DFT results

## TaMoAuPt (Pmmm)
rev-vdW-DF2 results
formation enthalpy: -0.25 eV/atom

## Pd8Zr (I4/mmm, tetragonal)
r2SCAN meta-GGA results
formation enthalpy: -0.45 eV/atom